First-principles data

Ti3NbSi2Ge2 (Pmmm, No. 47), at 4 GPa by r2SCAN -> volume 15 Å³ per atom